{"compound": "monoclinic AgCd3Cl8", "space_group": "C2/m", "method": "r²SCAN+rVV10", "m*_DOS,h [m₀]": 2.9, "VB effective density of states at 300 K [cm⁻³]": 1.3e+20, "splitting between the top valence band and the next same-spin band [eV]": 0.19}
{"compound": "monoclinic SnF4", "space_group": "P21/c", "method": "r²SCAN+rVV10", "m*_DOS,h [m₀]": 9.1, "VB effective density of states at 300 K [cm⁻³]": 6.9e+20, "energy offset between the first and second valence bands [eV]": 0.01}
{"compound": "orthorhombic GaCrSe3", "space_group": "Cmc21", "method": "r²SCAN+rVV10", "m*_DOS,h [m₀]": 1.1, "VB effective density of states at 300 K [cm⁻³]": 2.9e+19, "splitting between the top valence band and the next same-spin band [eV]": 0.04}
{"compound": "monoclinic PuSn2F8", "space_group": "C2/m", "method": "r²SCAN+rVV10", "m*_DOS,h [m₀]": 1.3, "VB effective density of states at 300 K [cm⁻³]": 3.6e+19, "splitting between the top valence band and the next same-spin band [eV]": 0.61, "depth of the opposite-spin valence-band top below the VBM [eV]": 0.10}